r2SCAN+rVV10 run on Ge4Se3S in P-1, no. 2, point defect W_i, alloy with an ordered atomic arrangement finished: Bader charge on W for defect charge state q = +4 = 1.18 e, Bader charge on W for defect charge state q = +3 = 1.13 e, Bader charge on W for defect charge state q = +2 = 1.09 e, Bader charge on W for defect charge state q = +1 = 0.96 e, Bader charge on W for defect charge state q = -2 = 0.80 e, Bader charge on W for defect charge state q = -3 = 0.72 e